Calculated properties

tetragonal SnZnAu2Sr (I-4m2), (1 0 0) surface plane, 11.0 Å film
functional: HSE
density of states within about 0.2 eV of the Fermi energy: 0.370 states/eV per atom

TaW (Fd-3m), (110) surface, 9.1 Å film
functional: GGA-PBEsol
density of states within about 0.2 eV of the Fermi energy: 0.842 states/eV per atom